Calculated properties

When B11 AgZr is calculated with optB86b-vdW, the electronic density of states near the Fermi level (within about 0.4 eV) is 0.567 states/eV per atom. When monoclinic SnZrS2Se2 (Pm) is calculated with PET-MAD-S 1.6 (machine-learned potential) (remark: doubtful: it includes the strain energy of another functional's geometry), the formation energy from the elements is -1.04 eV per atom. When a (010)-oriented surface of monoclinic ZnMgO2 (C2/m) (slab thickness = 6.0 Å) is calculated with DFT-PBEsol, the conduction band minimum below the vacuum level is 3.94 eV. We ran PET-OMat-S (machine-learned potential) on monoclinic Ti2ZrHfO8 (P2) and found that its atomic volume is 11.6 A^3/atom.